| formula | space group | functional | result |
|---|---|---|---|
| B12La3O2 | I4/mmm, no. 139 | PBE | volume 11.7 Å³ per atom |
| Fe2H3MnO6 | Pmn2_1, no. 31 | r2SCAN+U | formation energy -1.53 eV per atom |
| rutile-type BeF2 | P42/mnm | HSE06 | calculated band gap 11.58 eV |
| POF3 (phosphorus oxyfluoride) | P-3m1, no. 164 | r2SCAN+D4 | formation energy -2.66 eV per atom |
| As2NaPt4 | P4_2/mnm, no. 136 | r2SCAN | formation energy -0.37 eV per atom |
| Mo2O5 | P21/m | r2SCAN+U | volume 15.5 Å³ per atom |
| Ag2Au8Gd5In5 | I4/mmm, no. 139 | r2SCAN | bulk modulus 94 GPa |
| Cs2AcSe2 | R-3m | r2SCAN+rVV10 | volume 48.7 Å³ per atom |